Simulation summary

When orthorhombic YPtGa (Pnma, No. 62) is calculated with r2SCAN meta-GGA, the incompressibility is 122 GPa.
We ran r²SCAN+U on monoclinic HgFe2(AsO4)2(OH)2 (P21/c, No. 14) and found that its shear modulus G is 43 GPa and its E-modulus is 111 GPa.